DFT results

With r2SCAN+rVV10, we obtain for Ag3In [P63/mmc] an energy of formation of -0.06 eV/atom. Calculations on orthorhombic Co4WTa [Cmmm] with r²SCAN (remark: doubtful: it relaxed to a cell whose proportions differ from the given one's by over 8%) yield an energy of formation of 0.01 eV/atom. With RPA@r2SCAN, we obtain for rhombohedral ScCdAsS [R3m] an energy of formation of -0.94 eV/atom. With r²SCAN, we obtain for tetragonal GaIr2Zr [P4/mmm] an energy of formation of -0.77 eV/atom. Calculations on monoclinic ZrMg2SO3 [Cm] with LDA yield an energy of formation of -2.67 eV/atom. Calculations on monoclinic Au2Rb4HCl [P2/m] with r²SCAN yield an energy of formation of -0.73 eV/atom. With r2SCAN+D3(BJ), we obtain for K2SnPbF6 [Pm] (remark: doubtful: it includes the strain energy of another functional's geometry) an energy of formation of -2.70 eV/atom. Calculations on trigonal Bi2Sr3 [P-3m1] with PBEsol yield an energy of formation of -0.91 eV/atom. With PBEsol, we obtain for tetragonal AuRh3Ta4 [I4/mmm] an energy of formation of -0.38 eV/atom. Calculations on monoclinic Ta3LiO8 [Cm] with SCAN+rVV10 yield an energy of formation of -2.99 eV/atom. With MS-B86bl, we obtain for orthorhombic AlCuZr2 [Pmmm] an energy of formation of -0.27 eV/atom. Calculations on trigonal SbAuNiSn [P3m1] with LDA yield an energy of formation of -0.25 eV/atom.